compound, symmetry, system, functional, remark, result, measured
Pd3Ni4Ge4Si, Fmm2, "Co substituting for Pd (site 1 of 2), 1 in 6", r2SCAN, -, substitution energy 1.27 eV, -
antifluorite Mg2Si, -, "(1 1 0) facet, 11.2 Å thick film", PBEsol, -, mean distance to the nearest neighbour 2.703 Å; distance between the film's outermost nuclei 9.044 Å; shortest distance between two atoms 2.669 Å, -
Al4N3P, Amm2, "neutral N interstitial, 32-atom cell", r2SCAN, -, density of states within about 0.4 eV of the Fermi level 0.064 states/eV per atom, -
HfGe2, Cmcm, "neutral Ge vacancy (6-fold site), 30-atom cell, Ge-rich", PET-OMat-S (machine-learned potential), -, formation energy 0.95 eV, -
rhombohedral Sb2Te3, R-3m, "atomically thin sheet, 2 layers thick", PBEsol+D3(BJ), -, electron affinity 4.19 eV, -
monoclinic Sn3GeSSe7, Pm, "atomically thin sheet, 2 layers thick", PBE+D3(BJ), -, cleavage energy 0.37 J/m2, -
rhombohedral Au9Cd3Sn2Pb, R3, -, MACE-MPA-0 (machine-learned potential), -, volume 22.4 Å³/atom, -
WMoN, I-4m2, "(100) surface, 4.2 Å film", PBEsol, -, density of states within about 0.2 eV of the Fermi level 0.863 states/eV per atom, -
trigonal HgCd2S2Se, P3m1, "(11-20) facet, 4.2 Å thick film", HSE06+D3(BJ), -, ionization potential 6.27 eV, -
rhombohedral Al2PAs, R3m, "tin substituting for arsenic, in-plane biaxial strain of +1.2%, (0001) orientation (pseudocubic {111}), 1-in-7 substitution", PBE, -, substitution energy 2.65 eV, -
orthorhombic Fe2PtNi, Pmmm, "(1 1 0) facet, 6.3 Å thick film", PBEsol, -, mean distance to the nearest neighbour 2.479 Å; distance between the film's outermost nuclei 4.285 Å; shortest distance between two atoms 2.439 Å, -
monoclinic Ge2BiSbTe5, Cm, -, PBE, doubtful: it includes the strain energy of another functional's geometry, formation energy -0.07 eV/atom, -
orthorhombic SnSiGe2, Pmn2_1, "neutral germanium self-interstitial, 32-atom host supercell", r2SCAN, -, density of states within about 0.4 eV of the Fermi level 0.199 states/eV per atom, -
L21 MnCo2Sb, -, "(1 1 0) facet, 6.3 Å thick film", PBEsol, -, calculated band gap 0.00 eV, -
monoclinic Co2Cu, P2/m, -, EAM (force field), -, volume 11.3 Å³/atom, -
trigonal In3TeSeS, P3m1, "(11-20) facet, 4.1 Å thick film", PET-OMat-S (machine-learned potential), -, surface energy 0.12 J/m2, -
orthorhombic MgZnTe2, Pmc2_1, "(1 1 0) facet, 7.8 Å thick film", LDA, -, ionization potential 5.77 eV, -
monoclinic HfTiZr2Si4O16, C2, "neutral silicon vacancy (site 1 of 3), 24 atoms per supercell, pure elements as reference", PBE, -, formation energy 12.86 eV, -
orthorhombic PtAgCuZn, Pmm2, "(1 1 0) facet, 8.9 Å thick film", optB88-vdW, "doubtful: the k-mesh, or the interpolation on it, may be too coarse", work function 5.13 eV, -
MoF3, R-3c, "W substituting for Mo, 1 in 8", PBEsol, -, net spin moment of the cell 0.000 μB; largest spin moment on one atom 2.302 μB, -
orthorhombic MgZnF4, Cmmm, "(1 0 0) facet, 10.1 Å thick film", PBE, -, surface energy 0.48 J/m2, -
Na3LiS4, P-6m2, "(11-20) surface, 4.3 Å film", PBEsol, -, calculated smallest direct gap 1.624 eV, -
rhombohedral ScInAl2O6, R3, -, PBE, -, formation energy -2.69 eV/atom, -
C15 ZrV2, -, "titanium substituting for zirconium, x_Ti = 12.5%", LAK, doubtful, density of states within about 0.4 eV of the Fermi level 1.906 states/eV per atom, -
monoclinic Bi2Sb2Se3S3, Cm, "atomically thin sheet, 1 monolayer", PBE0@PBE, doubtful, electron affinity 4.64 eV, -
InGaAl2P4, P3m1, "(11-20) surface, 5.9 Å film", PBE, -, ionization potential 5.56 eV, -
Sb2S3, -, "atomically thin sheet, -0.5% in-plane biaxial strain", PBE, -, ionization potential 5.77 eV, -
cubic NiCu2, Fm-3m, "(1 1 0) facet, 7.5 Å thick film", SevenNet-l3i5 (machine-learned potential), -, surface energy 1.23 J/m2, -
hexagonal WSi2, P6_422, "(0001) facet, 11.1 Å thick film", r2SCAN, -, work function 4.32 eV, WSi2 (I4/mmm): work function = 4.7 eV (300 K)
chalcopyrite CuAlS2, -, "(1 1 0) facet, 5.7 Å thick film", PBE, -, mean distance to the nearest neighbour 2.237 Å; distance between the film's outermost nuclei 4.401 Å; shortest distance between two atoms 2.184 Å, -
hexagonal Sc3Al, P6_3/mmc, -, MS2, -, density of states within about 0.4 eV of the Fermi level 1.221 states/eV per atom, -
rhombohedral In2TeSe, R3m, -, MACE-MPA-0+D3(BJ) (machine-learned potential), -, formation energy -0.37 eV/atom, -